DFT results

compound & symmetry & theory & result \\
\hline
CdMn2I6 & C2/m & r2SCAN+U+rVV10 shifted to the HSE06 gap & refractive index at long wavelengths 2.07; electronic permittivity 4.30; refractive index at 589 nm 2.17; birefringence at long wavelengths 0.045; birefringence at 589 nm 0.060; Abbe number 15 \\
Fe2CoPt5 & Pbam & r²SCAN & electrons per atom (filled shells, Fe 3d) 6.4; band centre from the Fermi level (filled shells, Fe 3d) -3.98 eV; electrons per atom (filled shells, Co 3d) 7.7; band centre from the Fermi level (filled shells, Co 3d) -2.54 eV; electrons per atom (filled shells, Pt 5d) 9.0; band centre from the Fermi level (filled shells, Pt 5d) -3.74 eV \\
orthorhombic SrCo3(PO4)3 & Imma & r2SCAN+U & calculated least direct gap 0.54 eV \\
orthorhombic Ti3W2MoB4 & Amm2 & r²SCAN & shear modulus 204 GPa; Young's modulus 487 GPa; Poisson ratio 0.20; density 9.56 g/cm³; hydrostatic bulk modulus 267 GPa; universal anisotropy index 0.05 \\
Sc2Pd3Si2 & Pbam & r²SCAN & plasma frequency 2.49 eV; rms Fermi velocity 3.55 ×10⁵ m/s; resistivity times mean free path 30.0 ×10⁻¹⁶ Ω m²; lowest plasma frequency 1.95 eV; highest plasma frequency 3.19 eV; resistivity times mean free path along best axis 19.0 ×10⁻¹⁶ Ω m² \\
orthorhombic Ta14NbRu & Cmmm & r²SCAN & volume 18 Å³ per atom \\
trigonal MgZr2Cu3 & P-3m1 & r²SCAN & energy of formation -0.1 eV per atom \\
PbMnCl6 & C2/c & r2SCAN+U+rVV10 & mean electron mass 2.00 electron masses \\
trigonal TlInCr2O8 & P-3m1 & r²SCAN & mean Bader charge (Tl) 0.92 e; mean Bader charge (In) 2.14 e; mean Bader charge (Cr) 2.22 e; mean Bader charge (O) -0.94 e \\
monoclinic Na2Zn(PO4)(OH) & P21/c & r²SCAN & elastic constant (C11) 94.6 GPa; elastic constant (C12) 40.2 GPa; elastic constant (C13) 43.4 GPa; elastic constant (C22) 82.9 GPa; elastic constant (C23) 39.5 GPa; elastic constant (C33) 85.7 GPa \\
orthorhombic La3Pt2Sn7 & Cmmm & r²SCAN & states at the Fermi level per eV per atom of its element (La 5d) 0.41; states at the Fermi level per eV per atom of its element (La 4f) 0.096; states at the Fermi level per eV per atom of its element (Pt 5d) 0.16; states at the Fermi level per eV per atom of its element (Sn 5s) 0.048; states at the Fermi level per eV per atom of its element (Sn 5p) 0.22 \\
monoclinic HgNO3 (mercurous nitrate) & P21 & r2SCAN+rVV10 & nearest neighbours (N–O) 1.22 Å; nearest neighbours (Hg–O) 2.21 Å \\